First-principles data

B27 TiSi, -2.25% biaxial strain in the (001) plane, other dimensions held by PBE → mean NN distance 2.451 Å, minimum distance from Si to its nearest neighbors 2.369 Å, d_max from Si to its first coordination shell 2.736 Å
GaTe, two-dimensional (2D) nanosheet, on the lattice of GaSe by r²SCAN → mean NN distance 2.501 Å, vertical height h between the lowest and highest atoms 5.219 Å, average Te-site bond length (3 nearest neighbors) 2.588 Å
hexagonal GaPb [P6_3/mmc, no. 194] by PBEsol (remark: doubtful) → mean NN distance 2.837 Å, a-axis lattice constant 4.784 Å, c 5.236 Å
cubic CaF2 [Fm-3m, no. 225], +4.5% shear strain between [001] and [110] by PBEsol → mean NN distance 2.311 Å, minimum distance from F to its nearest neighbors 2.311 Å, d_max from F to its first coordination shell 2.384 Å